With rev-vdW-DF2//r2SCAN+rVV10, we obtain for adsorbed AlCl₃ on the clean p(2×2)-reconstructed Si₀.₅Ge₀.₅(100) surface with buckled dimers (coverage 0.82 × 10¹⁴ cm⁻², molecular state) (remark: the same calculation in r2SCAN+rVV10 missed its lab check; one random arrangement of the alloy) an adsorption energy (against half a free Al2Cl6 molecule) of -1.16 eV.
Calculations on N_Al in w-aluminum nitride (charge -1, spin 1/2, about Cs symmetry, nucleus: Al with 4 N at 1.87 to 2.06 Å, 3.12 Å from the atom with the most spin, mean of 2 alike) with DD-PBE0 on HSE06 geometries yield a quadrupole coupling eQVzz/h of ²⁷Al of 8.01 MHz and a net spin on the atom (in its Voronoi cell) of 0.014 electrons.
Calculations on In_Al in L12 scandium trialuminide with DFT-PBEsol (remark: not checked against measurements) yield a change in formation energy at a hydrostatic volume change of -1.5% of 57 meV, a change in formation energy at a hydrostatic volume change of +1.5% of -55 meV, a change in formation energy at -2% biaxial strain in the (001) plane in the most favourable orientation of 113 meV, a change in formation energy at +2% biaxial strain in the (001) plane in the most favourable orientation of -124 meV, a change in formation energy at -1% strain under uniaxial stress along [100] in the most favourable orientation of 18 meV and a change in formation energy at +1% strain under uniaxial stress along [100] in the most favourable orientation of -26 meV.
With RPBE ΔSCF on r2SCAN+rVV10 geometries, we obtain for an F atom (bonded to B, and to Mo of the surface; one of 3 alike) of intact adsorbed BF3 on Mo(110) (clean surface) (adsorbate coverage of 0.89 per nm²) (remark: its lab check passed, but had no case like this) a core-level F 1s binding energy (from the Fermi level, calibrated to one measured line) of 686.04 eV.
With DFT-r2SCAN, we obtain for an H atom (neighbours Zn at 1.68 Å (which has 4 O), In at 2.39 Å (5 O); nearest O at 2.44 and 2.60 Å) with the most spin in its sphere at interstitial H (charge 0; as H on metal; nearest metals Zn at 1.7 Å, In at 2.4 Å, Zn at 2.8 Å, In at 2.9 Å and Zn at 3.1 Å) in a-InZnO (In:Zn = 1:2) (remark: a learned potential made the glass; the structure isn't a minimum in HSE06; this form is never the stable one in HSE06) an isotropic ¹H hyperfine coupling of 731 MHz, a principal ¹H hyperfine value (smallest in size) of 729 MHz, a principal ¹H hyperfine value (middle in size) of 730 MHz and a principal ¹H hyperfine value (largest in size) of 733 MHz.
Calculations on the process CCl₂I₂(g) + e⁻ → CClI₂(g) + Cl⁺(g) + 2e⁻ with PBE0-D3(BJ)//ωB97X-D3(BJ) yield a thermochemical threshold energy at 0 K of 15.70 eV.
With DFT-HSE06, we obtain for Ta_In in zinc-blende indium arsenide (F4̄3m) (remark: spin-orbit coupling matters here, and is left out; less sure for a partly filled d or f shell; this method missed its lab check) a transition level above valence band (+2/+1) of 0.32 eV and a transition level below conduction band (+2/+1) of 0.10 eV.
Calculations on W₄₈Si₁₂N₄₀ as a non-crystalline solid (generated by melt quenching) with DFT-PBEsol (remark: a learned potential made the glass) yield a density of 12.9 g/cm³.
Calculations on the reaction BuSH → C4H9S* + H* (by C-H scission; BuSH = butanethiol) on bare Ru(0001) slab (1.01 nm² supercell, gas pressure 10 Pa) with transition-state theory on optB88-vdW//r2SCAN+rVV10 (remark: r2SCAN+rVV10 missed its lab check on sticking probabilities; assumes that the H is carried off; with estimated vibrations) yield a log10 of the net rate per site in s⁻¹, ignoring competing reactions (150 °C) of 4.4, a log10 of the net rate per site in s⁻¹, ignoring competing reactions (250 °C) of 4.4, a log10 of the net rate per site in s⁻¹, ignoring competing reactions (350 °C) of 4.3 and a log10 of the net rate per site in s⁻¹, ignoring competing reactions (450 °C) of 4.3.
Calculations on the reaction BCl2* → BCl* + Cl* on Ir(111) with RPBE//rev-vdW-DF2 (remark: not checked against measurements) yield a reaction energy (each species adsorbed separately) of -0.69 eV.
Calculations on off-center O_Ti in titanium disilicide (TiSi₂) (Cmcm) with DFT-r2SCAN yield a relaxation volume (216-site supercell) of 2.3 Å³, a distance from the defect atom to the nearest Si atom of 1.76 Å, a displacement of the O defect atom from the center of its site of 1.37 Å and a Bader charge of the O defect atom of -1.79 e.
Calculations on an O atom (bonded to 4 In at 2.10 to 2.46 Å) in a-InZnO (In:Zn = 5:1) (defect-free, melt-quenched sample 2) with LAK on r2SCAN geometries (remark: such values missed their lab check; a learned potential made the glass) yield a quadrupole coupling C_Q of ¹⁷O of -1.73 MHz.